With LDA, we obtain for Zn2HgCdS2Se2 (P3m1, #156) (2/2 superlattice) (remark: doubtful: it includes the strain energy of another functional's geometry) an energy of formation of -0.57 eV per atom.
Calculations on K2AgAs (Cmcm) with PBE yield an energy of formation of -0.41 eV per atom.
Calculations on LuScO3 (P3m1, #156) with MACE-MPA-0 (machine-learned potential) yield an energy of formation of -3.67 eV per atom.
With PBEsol, we obtain for AlIn2PSb2 (I-4m2, #119) an energy of formation of -0.11 eV per atom.
With r²SCAN, we obtain for Li4TeSeO6 (P1, #1) (2/2 superlattice) (remark: doubtful: it includes the strain energy of another functional's geometry) an energy of formation of -1.67 eV per atom.
Calculations on InAlPBr (Pm, #6) (2/2 superlattice) with PBE+D3 (remark: doubtful: it includes the strain energy of another functional's geometry) yield an energy of formation of -0.32 eV per atom.
Calculations on PtIrW2Mo2Nb2 (P1, #1) (2/2 superlattice) with LDA yield an energy of formation of -0.19 eV per atom.
With MS2, we obtain for Ta2LaCeSeS (P4mm, #99) (1/1 superlattice) an energy of formation of -0.69 eV per atom.